First-principles data

Within optB86b-vdW, AgBGeO4(1 0 0) surface (I-4) (12.1 Å film) is found to have a theoretical VBM–CBM gap of 1.52 eV.
Within r2SCAN, PtGeTe (P2_13) is found to have a cell parameter a of 6.296 Å, a calculated density of 10.52 g/cm^3, a mean nearest-neighbour distance of 2.580 Å and a smallest interatomic separation of 2.538 Å.
A substitutional P impurity at the O site (PO) (next to 2 Ru) in Ba3ZrRu2O9 (P6_3/mmc) (1 in 18) was studied in r2SCAN, where its substitutional energy equals 4.48 eV.
Ti2CuH2(1 0 0) surface (I4/mmm) (7.8 Å film) was studied in r2SCAN, where its vacuum work function equals 3.80 eV.
Within LDA+U, Cu substituting for Cd in CdZnGeO4 (Cmcm) (1 in 4) is found to have a total spin magnetic moment of the cell of 1 μ_B and a largest single-site spin moment (m_max) of 0.663 μ_B.
Within GAM, Ag2HgGeSe2Te2(1 1 0) surface (Fmm2) (9.2 Å film) (remark: doubtful: it includes the strain energy of another functional's geometry) is found to have a γ_surf of 0.19 J m-2.
Ba3Zn4Ga2 (C2/m) was studied in PBEsol, where its DOS near EF (about ±0.4 eV) equals 0.877 states/eV per atom, its arithmetic mean of the Voigt and Reuss shear moduli equals 10.16 GPa, its Hill-averaged Young's modulus equals 27.87 GPa and its isotropic Poisson ratio (VRH) equals 0.372.
Within AK13, Ir substituting for Zn in ilmenite-type ZnTiO3 (R-3) (1 in 14) is found to have a total spin magnetic moment of the cell of 0.999 μ_B and a largest single-site spin moment (m_max) of 0.177 μ_B.
Within revTPSS, KRb2Ag3O6 (P2/m) (remark: doubtful: it includes the strain energy of another functional's geometry) is found to have a RbAgO2–KAgO2 mixing energy (Pmmm endmembers as reference) of 2.019 meV/atom.
Within LDA, a neutral Ga vacancy in Ag2GaGeTe4 (I-4) (32-atom cell) is found to have a DOS near EF (about ±0.4 eV) of 0.276 states/eV per atom.
Within HSE06, a neutral Ge vacancy (site 2 of 5) in Sn3Ge5 (Cm) (32-atom cell) is found to have a DOS near EF (about ±0.4 eV) of 0.140 states/eV per atom.
Within PET-MAD-S 1.6+D3(BJ) (machine-learned potential), CuAg3Cd2Ge2Se4Te4 (P1) is found to have a polycrystalline transverse sound velocity of 1.549 km s⁻¹ and a Debye temperature ΘD from the average sound velocity of 171.6 K.
A neutral La antisite on the Ag site (LaAg) in La5AgSn2 (I4/mmm) (32-atom cell, from the pure elements) was studied in HSE06 (remark: doubtful: it includes the strain energy of another functional's geometry), where its defect formation enthalpy ΔHf equals -0.51 eV.
MnSnSe4 (C2/m) was studied in PBEsol+SOC, where its magnetic moment equals 0.48 Bohr magnetons per atom.
Within PBEsol, a (101) film of Sc3Ru2Pt (about 12 Å thick ({310} on the underlying cubic axes)) is found to have a cell parameter a of 3.204 Å, a b of 10.03 Å, a mean nearest-neighbour distance of 2.655 Å and a geometric thickness (center to center of the outermost atoms) of 10.83 Å.
Within HSE03, Ta6Nb2CN3 (P2/m) is found to have a DOS near EF (about ±0.4 eV) of 0.360 states/eV per atom.